DFT results

oxygen vacancy (V_O) in amorphous indium gallium zinc oxide with In:Ga:Zn = 10:1:1, averaged over samples, E$_{F}$ at the CBM, relative to ½O$_{2}$ / HSE06 (remark: a learned potential made the glass; not checked against measurements) / minimum formation energy among the sites for charge +2 1.10 eV / minimum formation energy among the sites for charge 0 2.21 eV
a-In-Ga-Zn-O (In:Ga:Zn = 2:1:2) containing an H_i defect, 161-atom cell, configuration 5, Fermi energy at the conduction band edge, ½H$_{2}$ reference / r²SCAN (remark: a learned potential made the glass; not checked against measurements) / minimum formation energy among the sites for charge +1 -1.59 eV / ΔE$_{f}$(q = -1) at the lowest-energy site, with q = -1 limited to the hydride 0.80 eV
a-In-Ga-Zn-O (In:Ga:Zn = 3:1:1) containing an H_i defect, 168-atom cell, configuration 3, Fermi energy at the conduction band edge, ½H$_{2}$ reference / HSE06 (relaxed in HSE06) (remark: a learned potential made the glass; not checked against measurements) / minimum formation energy among the sites for charge +1 -1.30 eV / ΔE$_{f}$(q = -1) at the lowest-energy site, with q = -1 limited to the hydride 1.16 eV
a-In-Zn-O (In:Zn = 1:2) containing an H_i defect, 156-atom cell, configuration 3, Fermi energy at the conduction band edge, ½H$_{2}$ reference / HSE06 (relaxed in HSE06) (remark: a learned potential made the glass; not checked against measurements; includes a lasting rearrangement of the glass) / ΔE$_{f}$ of OH adjacent to two trapped electrons at its lowest-energy site (q = -1) -0.16 eV
V_O defect in amorphous In-Zn oxide, In/Zn = 5/1, 174-atom cell, configuration 3, Fermi energy at the conduction band edge, ½O$_{2}$ reference / r²SCAN (remark: a learned potential made the glass; not checked against measurements; corrected for the glass's own relaxation) / minimum formation energy among the sites for charge +2 0.93 eV / minimum formation energy among the sites for charge 0 2.51 eV
oxygen vacancy (V_O) in amorphous indium gallium zinc oxide with In:Ga:Zn = 4:2:3, 168-atom cell, configuration 1, Fermi energy at the conduction band edge, ½O$_{2}$ reference / HISS (remark: a learned potential made the glass; not checked against measurements; corrected for the glass's own relaxation) / minimum formation energy among the sites for charge +2 2.69 eV
an O vacancy in amorphous InGaZnO4 of low density (5.53 g/cm³), 168-atom sample no. 4, Fermi level at the conduction band minimum, against ½O2 / DD-PBE0 (remark: a learned potential made the glass; not checked against measurements) / minimum formation energy among the sites for charge 0 2.30 eV
a-In-Zn-O (In:Zn = 1:1) containing an H_i defect, 162-atom cell, configuration 1, Fermi energy at the conduction band edge, ½H$_{2}$ reference / HISS (remark: a learned potential made the glass; not checked against measurements; includes a lasting rearrangement of the glass) / ΔE$_{f}$ of OH adjacent to two trapped electrons at its lowest-energy site (q = -1) -0.82 eV
a-In-Ga-Zn-O (In:Ga:Zn = 5:1:6) containing an H_i defect, 162-atom cell, configuration 7, Fermi energy at the conduction band edge, ½H$_{2}$ reference / HSE06 (relaxed in HSE06) (remark: a learned potential made the glass; not checked against measurements; includes a lasting rearrangement of the glass) / ΔE$_{f}$ of OH adjacent to two trapped electrons at its lowest-energy site (q = -1) -0.19 eV
a-In-Ga-Zn-O (In:Ga:Zn = 1:4:1) containing an H_i defect, 174-atom cell, configuration 6, Fermi energy at the conduction band edge, ½H$_{2}$ reference / r²SCAN (remark: a learned potential made the glass; not checked against measurements) / minimum formation energy among the sites for charge +1 -0.94 eV / ΔE$_{f}$(q = -1) at the lowest-energy site, with q = -1 limited to the hydride 0.23 eV
oxygen vacancy (V_O) in amorphous indium gallium zinc oxide with In:Ga:Zn = 3:1:2, 168-atom cell, configuration 4, Fermi energy at the conduction band edge, ½O$_{2}$ reference / DD-PBE0 (remark: a learned potential made the glass; not checked against measurements; corrected for the glass's own relaxation) / minimum formation energy among the sites for charge +2 1.94 eV / minimum formation energy among the sites for charge 0 1.83 eV
oxygen vacancy (V_O) in amorphous indium gallium zinc oxide with In:Ga:Zn = 1:2:1, 171-atom cell, configuration 5, Fermi energy at the conduction band edge, ½O$_{2}$ reference / r²SCAN (remark: a learned potential made the glass; not checked against measurements; corrected for the glass's own relaxation) / minimum formation energy among the sites for charge +2 2.58 eV / minimum formation energy among the sites for charge 0 2.53 eV
a-In-Ga-Zn-O (In:Ga:Zn = 1:1:4) containing an H_i defect, 156-atom cell, configuration 5, Fermi energy at the conduction band edge, ½H$_{2}$ reference / DD-PBE0 (remark: a learned potential made the glass; not checked against measurements) / minimum formation energy among the sites for charge +1 -0.61 eV / ΔE$_{f}$(q = -1) at the lowest-energy site, with q = -1 limited to the hydride 0.23 eV
oxygen vacancy (V_O) in amorphous indium gallium zinc oxide with In:Ga:Zn = 1:1:2, averaged over samples, E$_{F}$ at the CBM, relative to ½O$_{2}$ / HSE06 (relaxed in HSE06) (remark: a learned potential made the glass; not checked against measurements) / minimum formation energy among the sites for charge +2 2.47 eV / minimum formation energy among the sites for charge 0 2.45 eV
a-In-Zn-O (In:Zn = 1:5) containing an H_i defect, 150-atom cell, configuration 4, Fermi energy at the conduction band edge, ½H$_{2}$ reference / HISS (remark: a learned potential made the glass; not checked against measurements) / minimum formation energy among the sites for charge +1 -0.92 eV / ΔE$_{f}$(q = -1) at the lowest-energy site, with q = -1 limited to the hydride 0.25 eV
interstitial H in amorphous Ga-Zn oxide (Ga:Zn = 5:1), 174-atom sample no. 1, Fermi level at the conduction band minimum, against ½H2 / DD-PBE0 (remark: a learned potential made the glass; not checked against measurements; includes a lasting rearrangement of the glass) / ΔE$_{f}$ of OH adjacent to two trapped electrons at its lowest-energy site (q = -1) -0.49 eV
interstitial H in amorphous In-Ga-Zn oxide (In:Ga:Zn = 2:1:1), 171-atom sample no. 7, Fermi level at the conduction band minimum, against ½H2 / HSE06 (remark: a learned potential made the glass; not checked against measurements; includes a lasting rearrangement of the glass) / ΔE$_{f}$ of OH adjacent to two trapped electrons at its lowest-energy site (q = -1) -0.17 eV
interstitial H in amorphous In-Ga oxide (In:Ga = 1:2), 180-atom sample no. 5, Fermi level at the conduction band minimum, against ½H2 / DD-PBE0 (remark: a learned potential made the glass; not checked against measurements) / minimum formation energy among the sites for charge +1 -0.34 eV / ΔE$_{f}$(q = -1) at the lowest-energy site, with q = -1 limited to the hydride 0.14 eV
oxygen vacancy (V_O) in amorphous indium gallium zinc oxide with In:Ga:Zn = 4:1:1, 174-atom cell, configuration 7, Fermi energy at the conduction band edge, ½O$_{2}$ reference / r²SCAN (remark: a learned potential made the glass; not checked against measurements; corrected for the glass's own relaxation) / minimum formation energy among the sites for charge 0 2.77 eV
V_O defect in amorphous Ga-Zn oxide, Ga/Zn = 2/1, 168-atom cell, configuration 5, Fermi energy at the conduction band edge, ½O$_{2}$ reference / r²SCAN (remark: a learned potential made the glass; not checked against measurements; corrected for the glass's own relaxation) / minimum formation energy among the sites for charge 0 3.05 eV
oxygen vacancy (V_O) in amorphous indium gallium zinc oxide with In:Ga:Zn = 2:1:3, 162-atom cell, configuration 2, Fermi energy at the conduction band edge, ½O$_{2}$ reference / HISS (remark: a learned potential made the glass; not checked against measurements) / minimum formation energy among the sites for charge +2 2.83 eV / minimum formation energy among the sites for charge 0 2.91 eV
an O vacancy in amorphous In-Ga-Zn oxide (In:Ga:Zn = 1:3:6), mean over samples, Fermi level at the conduction band minimum, against ½O2 / r²SCAN (remark: a learned potential made the glass; not checked against measurements) / minimum formation energy among the sites for charge +2 2.37 eV / minimum formation energy among the sites for charge 0 2.77 eV
V_O defect in amorphous Ga-Zn oxide, Ga/Zn = 1/1, 162-atom cell, configuration 5, Fermi energy at the conduction band edge, ½O$_{2}$ reference / HSE06 (remark: a learned potential made the glass; not checked against measurements; corrected for the glass's own relaxation) / minimum formation energy among the sites for charge +2 3.35 eV / minimum formation energy among the sites for charge 0 2.94 eV
V_O defect in amorphous In-Ga oxide, In/Ga = 1/5, 180-atom cell, configuration 5, Fermi energy at the conduction band edge, ½O$_{2}$ reference / HSE06 (remark: a learned potential made the glass; not checked against measurements; corrected for the glass's own relaxation) / minimum formation energy among the sites for charge +2 3.02 eV / minimum formation energy among the sites for charge 0 2.54 eV